DFT results

rev-vdW-DF2 predicts that solid Al2(C6H12NO)2(Me)4 (C6H12NO has SMILES CC([O-])=NC(C)(C)C) (molecular crystal, space group C2) has a mean Al–N bond distance of 2.119 Å, a mean Al–O bond distance of 1.986 Å, a mean Al–C bond distance of 1.982 Å, a shortest intermolecular C···C distance of 3.32 Å, a shortest intermolecular H···H distance of 2.19 Å and a shortest non-bonded C...H distance between molecules of 2.78 Å. rev-vdW-DF2 predicts that solid Al2(NMe2)4(Me)2 (molecular crystal, space group P21/c, 4 formula units per primitive cell, hypothetical packing copied from the Ga analogue, an ordered model of a disordered crystal) has a mean Al–N bond distance of 1.929 Å, a mean Al–C bond distance of 1.976 Å, a shortest intermolecular H···H distance of 2.10 Å, a shortest non-bonded C...H distance between molecules of 2.69 Å, a shortest non-bonded N...H distance between molecules of 2.77 Å and a shortest non-bonded Al...C distance between molecules of 4.14 Å. rev-vdW-DF2 gives solid Al2(C8H15N2)2(Et)4 (C8H15N2 has SMILES CCC(C)N=C1CCC[N-]1) (molecular crystal, space group P21/c, 2 formula units per primitive cell) a mean Al–N bond distance of 1.950 Å, a mean Al–C bond distance of 2.002 Å, a shortest intermolecular H···H distance of 2.18 Å, a shortest non-bonded C...H distance between molecules of 2.80 Å and a shortest intermolecular C···C distance of 3.63 Å.